DFT results

Q: What does r2SCAN+rVV10 give for NaZnIn₂S₄ (R3̄m)?
A: The magnetization M is 0.00 μ_B/atom.

Task: estimate the r²SCAN result for Sc₂AlSiB₂C₂ (P3m1).
Answer: magnetization M 0.00 μ_B/atom

Task: estimate the r²SCAN result for Dy₂CdO₄ (Fd3̄m) (remark: 4f moments left out).
Answer: magnetization M 0.00 μ_B/atom

Task: estimate the r²SCAN result for CsAlTiO4 (Imm2).
Answer: magnetization M 0.00 μ_B/atom